Calculated properties

Formula & Symmetry & Method & Density [g cm⁻³] & E_hull (compound itself excluded from the hull) [meV per atom] & Crystal binding energy relative to isolated atoms [eV/atom] & Total DOS at the Fermi energy [per eV per atom] \\
\hline
U₃ScSb₅ (uranium scandium antimonide) & No. 193 & r2SCAN+rVV10 & 9.73 & -33 & 4.79 & 0.59 \\
BaAuH₃ (barium gold hydride) & No. 127 & r²SCAN & 7.91 & 41 & 2.89 & 0.18 \\